Q: What does HISS give for AlAg2(010) surface (P2_1/m) (6.0 Å film)?
A: The DOS near EF (about ±0.2 eV) is 0.238 states/eV per atom.

Q: What does r²SCAN give for the (11-20) surface of MnCuGa (P63/mmc) (8.2 Å film)?
A: The WF is 4.68 eV.

Task: estimate the HSE result for ordered In0.125Ga0.875P0.625As0.375 (Cm).
Answer: calculated widest band gap in the vicinity of the Fermi level 1.950 eV and calculated ε(lowest unoccupied) − ε(highest occupied) 1.950 eV

Q: What does HSE06+D3 give for an isolated sheet of TeAsI (P2_1/m) (1 layer)?
A: The ionization energy is 5.83 eV.

Q: What does EV93 give for the (101) surface of Ti4WGe3 (I4/mcm) (11.3 Å film)?
A: The DOS near EF (about ±0.2 eV) is 0.883 states/eV per atom.

Q: What does HSE give for the neutral Al_Mg defect in Al3IrMg2 (P6_3/mmc) (36-atom cell)?
A: The DOS near EF (about ±0.4 eV) is 0.322 states/eV per atom.

Q: What does r²SCAN give for the neutral Ag_Li defect in AgIr2LiO6 (R3) (40-atom cell)?
A: The DOS near EF (about ±0.4 eV) is 0.669 states/eV per atom.

Task: estimate the optB88-vdW result for the neutral V_Sb defect (site 2 of 2) in ordered Cs0.5Na0.5MgSb (P4mm) (24-atom cell, from the pure elements) (remark: doubtful: it includes the strain energy of another functional's geometry).
Answer: E_f 2.89 eV

Task: estimate the WC result for Au substituting for Fe in Lu2FeS4 (Fd-3m) (1 in 4).
Answer: DOS near EF (about ±0.4 eV) 0.366 states/eV per atom, electron spin polarization in an energy window around EF -88.44 %, total magnetization of the cell 12.99 Bohr magnetons and maximum local spin moment 3.421 Bohr magnetons

Task: estimate the HSEsol result for a thin (100)-oriented layer of CaRbSb (about 11 Å thick, with Ba for the outermost Ca).
Answer: electron affinity χ 1.53 eV

Task: estimate the r²SCAN result for the neutral Ta_Eu defect in Ta2EuO6 (P4/mmm) (36-atom cell).
Answer: DOS near EF (about ±0.4 eV) 0.601 states/eV per atom, electron spin polarization in an energy window around EF 73.41 %, total magnetization of the cell 18.53 Bohr magnetons and maximum local spin moment 6.716 Bohr magnetons

Q: What does WC give for cesium tetrafluoroarsenite (C2)?
A: The average electron effective mass is 1.69 m₀.

Q: What does r²SCAN give for the (110) surface of Y4PtIn3 (P4/mmm) (5.0 Å film)?
A: The DOS near EF (about ±0.2 eV) is 0.836 states/eV per atom.

Task: estimate the GGA-PBEsol result for Zn2CoSc3 (P4/mmm).
Answer: lattice constant a 3.193 Å, unit-cell parameter c 9.914 Å, calculated density 5.332 g/cm3, average nearest-neighbor distance ⟨dNN⟩ 2.770 Å and smallest interatomic separation 2.702 Å

Q: What does HSE give for the Cl_S defect (site 5 of 5) in ordered Cd0.5Zn0.5S0.625Te0.375 (P3m1) (1 in 15)?
A: The energy of substitution is 0.76 eV.

Q: What does GGA-PBEsol give for Zr4N5 (I4/m) (remark: without LO-TO splitting)?
A: The highest Γ-point phonon frequency is 570 1/cm.